{"compound": "2H-tungsten disulfide", "space_group": "#194", "system": "Ni interstitial", "method": "G0W0 from r²SCAN + r²SCAN+rVV10 relaxation energies", "remark": "a lower state may be missing; less sure for a partly filled d or f shell; not converged with the cell's size; not checked against measurements", "charge-state transition level (+/0) referenced to the VBM [eV]": 0.03}